Within MACE-MPA-0 (machine-learned potential), the Mn-Fe-Ga compound Mn₂FeGa (F4̄3m) is found to have a lowest optical phonon at the zone centre (negative if imaginary) of 179.3 cm⁻¹.

Within MACE-MPA-0 (machine-learned potential), the Mo-Ni-Zn compound MoNi₆Zn (P4/mmm) (keeping the MoPd₆Zn lattice) is found to have a lowest optical phonon at the zone centre (negative if imaginary) of -29.46 cm⁻¹.